Computed values

formula; case; theory; remark; shift in the O K-edge absorption threshold with respect to the same atom without the defect [eV]; O K-edge NEXAFS centroid shift referenced to the same atom without the defect [eV]
am-InGaZnO₄; "O atom (neighbours Zn at 2.09 Å (which has 3 O), In at 2.10 Å (6 O), In at 2.25 Å (5 O), In at 2.33 Å (6 O); 2.57 Å from the defect) at an O vacancy (charge 0; the missing O was bonded to 1 In, 1 Ga and 2 Zn; nearest metals Zn at 1.5 Å, Ga at 2.0 Å, Zn at 2.3 Å, In at 2.9 Å and Ga at 3.3 Å)"; r2SCAN with a full core hole; "such values missed their lab check; a learned potential made the glass"; 0.09; -0.29